{"formula": "Ga dangling bond with two As and one O back-bond near the Al2O3/cation-terminated In0.5Ga0.5As(001) interface", "case": "0.5 Å into the In0.5Ga0.5As from interface 2, the lower cation-terminated (001) face of In0.5Ga0.5As against Al2O3, total charge 0, reaction: Ga-Cl + H2O → Ga-OH + HCl", "xc": "r2SCAN", "remark": "one path at one site in one model; not checked against measurements", "forward barrier [eV]": 1.66, "reverse barrier [eV]": 0.04, "reaction energy (final less initial state) [eV]": 1.61}
{"formula": "V_O near the SiO2/Si0.75Ge0.25(001) interface, Si0.75Ge0.25 strained to Si", "case": "2.0 Å into the amorphous SiO2 from interface 1, total charge 0, reaction: Si-Si + NH3 → Si-NH2 + H-Si", "xc": "r2SCAN", "remark": "one path at one site in one model; an end point may not be fully relaxed; may include a change elsewhere in the stack; more than one step, with one saddle converged; not checked against measurements", "forward barrier [eV]": 0.90}